We ran r2SCAN on CuAl2-type NiTa2 in I4/mcm, tetragonal and found that its compression modulus is 232 GPa.
We ran r2SCAN on Sc4OsCl4 in C2/c and found that its compression modulus is 54 GPa.
We ran r2SCAN on Ni4Pt3Ru in C2/m, monoclinic and found that its compression modulus is 225 GPa.
When Pb2Sb2Sr in R-3m, rhombohedral is calculated with r2SCAN+rVV10, the compression modulus is 34 GPa.
We ran r2SCAN on BaCa2CoLa in P4/mmm, tetragonal and found that its compression modulus is 22 GPa.
We ran r2SCAN on Ga4La3Rh4 in I-43m, cubic and found that its compression modulus is 113 GPa.
When IO7VZn2 in Pc, monoclinic is calculated with r2SCAN, the compression modulus is 79 GPa.
We ran r2SCAN on BaO8P2Sr2 in R-3m, rhombohedral and found that its compression modulus is 91 GPa.
When alpha-argentic fluoride is calculated with r2SCAN, the compression modulus is 57 GPa.
When Ag5RbSe3 in P4/nbm, tetragonal is calculated with r2SCAN, the compression modulus is 39 GPa.
We ran r2SCAN on half-Heusler MgPtSb and found that its compression modulus is 105 GPa.
We ran r2SCAN on Ni3ZrS3 in R-3 and found that its compression modulus is 127 GPa.
We ran r2SCAN+rVV10 on Al2Mg2Se5 in P-3m1, trigonal and found that its compression modulus is 40 GPa.
When Cl6Cs2LiSc in R-3m, rhombohedral is calculated with r2SCAN+rVV10, the compression modulus is 24 GPa.
We ran r2SCAN on Al2FeMn in P4/mmm, tetragonal and found that its compression modulus is 120 GPa.
We ran r2SCAN on AuScZr2 in P4mm, tetragonal and found that its compression modulus is 96 GPa.